First-principles data

According to hybrid DFT (HSE06), VIn₃O₄ (Imm2) has a formation energy of -1.5 eV per atom.

At the DFT-PBEsol level, Al5N2P2Sb (R3m) (+2.25% uniaxial strain along [11-20]) shows a density of states within about 0.2 eV of the Fermi level of 0.211 states/eV per atom and a uniaxial stress, positive in tension of 2.373 GPa.